{"formula": "Ta", "sg": "Im-3m", "case": "free-standing 0.75 nm diameter [111] nanowire, 7 atoms per repeat, 300 K, current along the wire", "xc": "PBEsol on rescaled r2SCAN geometries", "remark": "not checked against measurements; functionals differ widely on its moments", "ballistic conductance [G₀]": 8.89, "ballistic conductance per cross-sectional area [×10¹⁵ S/m²]": 1.58, "ratio to the bulk's ballistic conductance per area": 0.879, "ratio to the bulk's conductivity (at the same constant relaxation time)": 0.698}
{"formula": "PtSi (platinum monosilicide)", "sg": "Pnma, no. 62", "case": "suspended 1.03 nm diameter [010]-oriented nanowire, periodic Pt10Si10 cell of 20 atoms, current parallel to the wire, at 300 K", "xc": "PBEsol + non-self-consistent spin-orbit coupling on rescaled r2SCAN geometries", "remark": "not checked against measurements", "ballistic conductance (Fermi level shifted by -0.2 eV) [G₀]": 5.03, "ballistic conductance (Fermi level shifted by -0.1 eV) [G₀]": 5.11, "ballistic conductance (Fermi level shifted by +0.1 eV) [G₀]": 5.85, "ballistic conductance (Fermi level shifted by +0.2 eV) [G₀]": 5.17}
{"formula": "Ag (metallic silver)", "sg": "Fm-3m, no. 225", "case": "suspended 0.57 nm diameter [100]-oriented nanowire, 6 atoms per unit cell, T = 300 K, transport along the wire axis", "xc": "PBEsol on rescaled r2SCAN geometries", "remark": "not checked against measurements; very sensitive to the Fermi level", "ballistic conductance [G₀]": 2.28, "ballistic conductance per cross-sectional area [×10¹⁵ S/m²]": 0.717, "ratio to the bulk's ballistic conductance per area": 0.824, "ratio to the bulk's conductivity (at the same constant relaxation time)": 0.647}
{"formula": "Co (cobalt metal)", "sg": "P63/mmc, no. 194", "case": "suspended 0.86 nm diameter [10-10]-oriented nanowire, 24 atoms per unit cell, T = 300 K, transport along the wire axis", "xc": "RPBE on rescaled PBEsol geometries", "remark": "not checked against measurements; a lower magnetic state may have been missed", "ballistic conductance [G₀]": 8.01, "ballistic conductance per cross-sectional area [×10¹⁵ S/m²]": 1.01, "ratio to the bulk's ballistic conductance per area": 0.978, "ratio to the bulk's conductivity (at the same constant relaxation time)": 0.888, "share of the ballistic conductance in the majority spin channel [%]": 56}